DFT-r2SCAN gives Rb2NpSi3O9 in P63/m a Np-projected spin moment magnitude from a calculation with spin-orbit coupling of 2.49 Bohr magnetons and a net spin magnetisation including spin-orbit coupling of 2.87 μB per formula unit.

r²SCAN+U predicts that Sr4TaVO8 in Cmmm has a V-projected spin moment magnitude from a calculation with spin-orbit coupling of 1.47 Bohr magnetons.

r²SCAN+rVV10 gives CsNpTe2 in R-3m a Np-projected spin moment magnitude from a calculation with spin-orbit coupling of 3.73 Bohr magnetons and a net spin magnetisation including spin-orbit coupling of 3.88 μB per formula unit.

DFT-r2SCAN predicts that AmSn(PO4)2 in C2/m has an Am-projected spin moment magnitude from a calculation with spin-orbit coupling of 6.18 Bohr magnetons and a net spin magnetisation including spin-orbit coupling of 6.82 μB per formula unit.

DFT-r2SCAN gives TlCu2F8 in I422 a Cu-projected spin moment magnitude from a calculation with spin-orbit coupling of 0.39 Bohr magnetons and a net spin magnetisation including spin-orbit coupling of 1.00 μB per formula unit.

r²SCAN+rVV10 gives K2Pu2TiS6 in C2/m a Pu-projected spin moment magnitude from a calculation with spin-orbit coupling of 4.43 Bohr magnetons, a Ti-projected spin moment magnitude from a calculation with spin-orbit coupling of 0.28 Bohr magnetons and a net spin magnetisation including spin-orbit coupling of 9.69 μB per formula unit.

r²SCAN+U predicts that CsCaNpBr6 in P-31c has a Np-projected spin moment magnitude from a calculation with spin-orbit coupling of 3.65 Bohr magnetons and a net spin magnetisation including spin-orbit coupling of 3.88 μB per formula unit.

r²SCAN+U gives NiUO4 in Imma a Ni-projected spin moment magnitude from a calculation with spin-orbit coupling of 1.69 Bohr magnetons.